Computed values

Task: estimate the PET-MAD-S 1.6 (machine-learned potential) result for BaZnSn2 (Cmcm).
Answer: volume 29 Å³/atom

Q: What does HSE06 give for monoclinic NiY2F8 (C2/m, monoclinic)?
A: The volume is 13 Å³/atom.